DFT results

[DFT-r2SCAN] crystalline Al3Tc deposited on a-Al2O3, with 7 O/nm² at the interface (remark: a learned potential made the glass; this method failed its lab check): effective work function = 3.931 eV
[DFT-r2SCAN] largely disordered Ta3Ba deposited on a-HfO2 (remark: a learned potential made the glass; this method failed its lab check): effective work function = 3.373 eV
[DFT-r2SCAN] crystalline W3TiN4 deposited on a-ZrO2, with 2 O/nm² at the interface (remark: a learned potential made the glass; this method failed its lab check): effective work function = 4.025 eV
[DFT-r2SCAN] crystalline Mo3WN4 deposited on a-Al2O3, with 2 O/nm² at the interface (remark: a learned potential made the glass; this method failed its lab check): effective work function = 4.390 eV
[DFT-r2SCAN] Pt3Mo deposited on a-Al2O3 (remark: a learned potential made the glass; this method failed a lab check: effective work function on HfO₂): effective work function = 4.969 eV
[DFT-r2SCAN] Fe3Ni deposited on a-Al2O3 (remark: a learned potential made the glass; this method failed a lab check: effective work function on HfO₂): effective work function = 4.399 eV
[DFT-r2SCAN] crystalline MoNbN2 deposited on a-HfSiO4, with 7 O/nm² at the interface (remark: a learned potential made the glass; this method failed its lab check): effective work function = 5.946 eV
[DFT-r2SCAN] crystalline NiW deposited on a-Al2O3, with 4.5 O/nm² at the interface (remark: a learned potential made the glass; this method failed its lab check): effective work function = 4.527 eV
[DFT-r2SCAN] crystalline Os3Zr deposited on a-HfO2, with 2 O/nm² at the interface (remark: a learned potential made the glass; this method failed its lab check): effective work function = 4.388 eV
[DFT-r2SCAN] crystalline NbTi deposited on a-ZrO2, with 2 O/nm² at the interface (remark: a learned potential made the glass; this method failed its lab check): effective work function = 3.450 eV
[DFT-r2SCAN] largely disordered Ba3Ru on amorphous HfO2 with 2 O/nm² between them (remark: a learned potential made the glass; this method failed its lab check): effective work function = 3.362 eV
[DFT-r2SCAN] W3Zr deposited on a-HfSiO4 (remark: a learned potential made the glass; this method failed a lab check: effective work function on HfO₂): effective work function = 3.990 eV
[DFT-r2SCAN] crystalline ScTiN2 deposited on a-Al2O3, with 2 O/nm² at the interface (remark: a learned potential made the glass; this method failed its lab check): effective work function = 4.113 eV
[DFT-r2SCAN] Ti3Rh on amorphous Al2O3 (remark: a learned potential made the glass; this method failed a lab check: effective work function on HfO₂): effective work function = 3.742 eV
[DFT-r2SCAN] crystalline Ta3Hf on amorphous Al2O3 with 4.5 O/nm² between them (remark: a learned potential made the glass; this method failed its lab check): effective work function = 3.960 eV
[DFT-r2SCAN] crystalline Pd3Mo on amorphous Al2O3 (remark: a learned potential made the glass; this method failed its lab check): effective work function = 4.897 eV
[DFT-r2SCAN] crystalline MoW on amorphous HfO2 (remark: a learned potential made the glass; this method failed its lab check): effective work function = 3.986 eV
[DFT-r2SCAN] largely disordered AgAl deposited on a-Al2O3, with 4.5 O/nm² at the interface (remark: a learned potential made the glass; this method failed its lab check): effective work function = 4.060 eV
[DFT-r2SCAN] crystalline Ti3Hf on amorphous Al2O3 (remark: a learned potential made the glass; this method failed its lab check): effective work function = 3.520 eV
[DFT-r2SCAN] Tc3La deposited on a-ZrO2 (remark: a learned potential made the glass; this method failed a lab check: effective work function on HfO₂): effective work function = 3.579 eV
[DFT-r2SCAN] Ru3Ni deposited on a-SiO2 (remark: a learned potential made the glass): effective work function = 4.393 eV, work function of the parted electrode = 4.644 eV, unrelaxed work of separation = 0.896 J/m²
[DFT-r2SCAN] crystalline W3ZrN4 deposited on a-HfO2, with 7 O/nm² at the interface (remark: a learned potential made the glass; this method failed its lab check): effective work function = 4.974 eV
[DFT-r2SCAN] crystalline Au3Mo deposited on a-HfO2, with 2 O/nm² at the interface (remark: a learned potential made the glass; this method failed its lab check): effective work function = 5.278 eV
[DFT-r2SCAN] crystalline Hf3VC4 deposited on a-Al2O3, with 7 O/nm² at the interface (remark: a learned potential made the glass; this method failed its lab check): effective work function = 3.865 eV
[DFT-r2SCAN] crystalline V3YN4 deposited on a-ZrO2, with 7 O/nm² at the interface (remark: a learned potential made the glass; this method failed its lab check): effective work function = 4.982 eV
[DFT-r2SCAN] crystalline Ir3Ni deposited on a-Al2O3 (remark: a learned potential made the glass; this method failed its lab check): effective work function = 5.066 eV
[DFT-r2SCAN] crystalline Ru3Zr deposited on a-Al2O3, with 4.5 O/nm² at the interface (remark: a learned potential made the glass; this method failed its lab check): effective work function = 4.320 eV
[DFT-r2SCAN] Ni3Mo deposited on a-Al2O3 (remark: a learned potential made the glass; this method failed a lab check: effective work function on HfO₂): effective work function = 4.388 eV
[DFT-r2SCAN] largely disordered La3Ti deposited on a-Al2O3, with 4.5 O/nm² at the interface (remark: a learned potential made the glass; this method failed its lab check): effective work function = 2.829 eV
[DFT-r2SCAN] crystalline HfTaN2 deposited on a-HfO2, with 4.5 O/nm² at the interface (remark: a learned potential made the glass; this method failed its lab check): effective work function = 4.239 eV
[DFT-r2SCAN] largely disordered LaPt deposited on a-HfO2, with 7 O/nm² at the interface (remark: a learned potential made the glass; this method failed its lab check): effective work function = 3.899 eV
[DFT-r2SCAN] crystalline Ta3WC4 deposited on a-ZrO2, with 4.5 O/nm² at the interface (remark: a learned potential made the glass; this method failed its lab check): effective work function = 5.063 eV